Simulation summary

We ran r²SCAN on CdCuDy [P-62m] and found that its N_5d(EF) of Dy in states/(eV·Dy atom) is 1.02, its N_3d(EF) of Cu in states/(eV·Cu atom) is 0.077 and its N_4d(EF) of Cd in states/(eV·Cd atom) is 0.011.
When LaN4Pu2 [Cmc21] is calculated with HSE06, the theoretical minimum direct energy gap is 1.08 eV.
When HfMgN2 [R-3m] is calculated with r²SCAN, the CBM effective mass is 0.37 m_0.
When AuLa3Zn2 [P4/mmm] is calculated with r²SCAN, the imaginary dielectric function ε2 (interband only) at 0.5 eV is 57, the imaginary dielectric function ε2 (interband only) at 0.75 eV is 45, the imaginary dielectric function ε2 (interband only) at 1 eV is 32, the imaginary dielectric function ε2 (interband only) at 1.25 eV is 31, the imaginary dielectric function ε2 (interband only) at 1.5 eV is 25 and the imaginary dielectric function ε2 (interband only) at 2 eV is 19.
When Hf2Ni9Te [P4/mmm] is calculated with r²SCAN, the average atomic basin volume of hafnium from Bader analysis is 11.9 Å^3, the average atomic basin volume of nickel from Bader analysis is 12.2 Å^3 and the average atomic basin volume of tellurium from Bader analysis is 18.2 Å^3.
When CsI3Rb2 [P-3m1] is calculated with r²SCAN+rVV10, the energy above the convex hull is 15 meV atom⁻¹, the cohesive energy (E_coh) is 2.86 eV/atom, the mass per unit volume is 3.70 g/cm^3 and the spin-orbit-corrected formation energy per atom is -1.713 eV/atom.
When LaPt5Sb [R-3] is calculated with r²SCAN (remark: elastically unstable), the elastic stiffness constant C11 is 219 GPa, the elastic stiffness constant C12 is 189 GPa, the elastic stiffness constant C13 is 112 GPa, the elastic stiffness constant C33 is 323 GPa, the elastic stiffness constant C44 is 9.7 GPa and the elastic stiffness constant C14 is 25.7 GPa.
We ran r²SCAN on InS3Sn2 [Immm] and found that its spectral reflectance R(λ) at 450 nm is 47 %, its spectral reflectance R(λ) at 550 nm is 48 %, its spectral reflectance R(λ) at 633 nm is 46 % and its spectral reflectance R(λ) at 650 nm is 46 %.
We ran r²SCAN+U on Ca5Mn5O24Sr3Ti3 [P1] and found that its effective mass of electrons in the [01−1] direction is 0.35 m_0 and its effective mass of electrons in the [011] direction is 0.40 m_0.
We ran r²SCAN on Al2Ba3Ge2 [Immm] and found that its bulk modulus B0 is 36 GPa.
We ran r²SCAN on ScRh6As4 [P-6m2] and found that its As 4p orbital occupancy per atom is 3.4 and its occupied As 4p band center relative to the Fermi level is -5.19 eV.
We ran r²SCAN on B2 CeHg and found that its nearest-neighbour bond length d(Ce–Hg) is 3.34 Å.